Computed values

Formula  Space group  System  Theory  Remark  Formation energy ΔE_f with the Fermi level at the center of the bandgap [eV]  Stable charge state q at midgap E_F [e]
HfZrO4  P21  Si on Zr's site, an ordered alloy, with the pure elements as reservoirs  rev-vdW-DF2 with HSE06 band edges  not checked against measurements  4.42  0.00
2H-MoTe2  P63/mmc  Zr on Mo's site, with the pure elements as reservoirs  rev-vdW-DF2 with HSE06 band edges  not checked against measurements  -1.24  -2
α-germanium(II) telluride  -  Mnᵢ, with the pure elements as reservoirs  rev-vdW-DF2 with HSE06 band edges  a lower state may be missing; not checked against measurements  1.20  1
ordered Sc₀.₁₂₅Al₀.₈₇₅N  Cm, #8  Mo_Al, an ordered alloy, on the 2a site with 4 N neighbours at a mean 1.91 Å, with the pure elements as reservoirs  rev-vdW-DF2 with HSE06 band edges  not checked against measurements  4.28  1